Calculated properties

gaseous VOF2, name: difluorooxovanadium; B2GP-PLYP-D3(BJ)//ωB97X-D3(BJ) (remark: not checked against measurements); vertical ionization energy 10.08 eV; adiabatic ionization energy 9.84 eV; vertical electron affinity 1.47 eV; adiabatic electron affinity 1.95 eV
gaseous MgEt(NH2), name: amido(ethyl)magnesium; ωB97M-V//ωB97X-D3(BJ) (remark: not checked against measurements); vertical ionization energy 8.64 eV; adiabatic ionization energy 8.10 eV; adiabatic electron affinity 0.04 eV; anion vertical detachment energy 0.49 eV
gaseous HfF4(NHMe2), name: (dimethylamine)tetrafluorohafnium; ωB97M-V//ωB97X-D3(BJ) (remark: not checked against measurements); vertical ionization energy 11.35 eV; adiabatic ionization energy (the cation is in loosely held pieces) 9.02 eV
gaseous Al(EtCp)Me2, name: (ethylcyclopentadienyl)dimethylaluminium; ωB97M-V//ωB97X-D3(BJ) (remark: not checked against measurements); vertical ionization energy 7.93 eV; adiabatic ionization energy 7.59 eV
gaseous ScMe, name: methylscandium; CCSD(T)//ωB97X-D3(BJ) (remark: not checked against measurements; not a one-electron transition, so may not be a spectrum's first strong band); vertical ionization energy 6.46 eV
gaseous CrMe, name: methylchromium; B2GP-PLYP-D3(BJ)//ωB97X-D3(BJ) (remark: not checked against measurements); vertical ionization energy 7.27 eV; adiabatic ionization energy 7.23 eV
gaseous GeFCl, name: chlorofluorogermylene; ωB97M-V//ωB97X-D3(BJ); vertical ionization energy 11.00 eV
gaseous MoPhCl5, name: pentachloro(phenyl)molybdenum; r2SCAN-D4//ωB97X-D3(BJ) (remark: not checked against measurements); vertical ionization energy 8.83 eV; adiabatic ionization energy (the cation is rearranged) 6.61 eV; vertical electron affinity 3.69 eV; adiabatic electron affinity 4.10 eV; anion vertical detachment energy 4.12 eV
gaseous Ge(hmds), name: (bis(trimethylsilyl)amido)germanium; PBE0-D3(BJ)//ωB97X-D3(BJ) (remark: not checked against measurements); vertical ionization energy 6.11 eV; adiabatic ionization energy 5.66 eV; vertical electron affinity 0.51 eV; adiabatic electron affinity 0.87 eV; anion vertical detachment energy 1.14 eV
gaseous RhF(CO)3, name: tricarbonylfluororhodium; ωB97M-V//ωB97X-D3(BJ) (remark: not checked against measurements); vertical ionization energy 9.20 eV; adiabatic ionization energy 8.91 eV; vertical electron affinity 0.84 eV; adiabatic electron affinity 1.18 eV; anion vertical detachment energy 1.95 eV
gaseous Hf(MeCp)Me, name: methyl(methylcyclopentadienyl)hafnium; r2SCAN-D4//ωB97X-D3(BJ) (remark: not checked against measurements); vertical ionization energy 6.38 eV; adiabatic ionization energy 5.78 eV; vertical electron affinity 0.41 eV; adiabatic electron affinity 0.46 eV; anion vertical detachment energy 0.43 eV
gaseous Ru(acac)2, name: bis(acetylacetonato)ruthenium; r2SCAN-D4//ωB97X-D3(BJ) (remark: not checked against measurements); vertical ionization energy 6.40 eV; vertical electron affinity 1.10 eV; adiabatic electron affinity 1.13 eV; anion vertical detachment energy 1.18 eV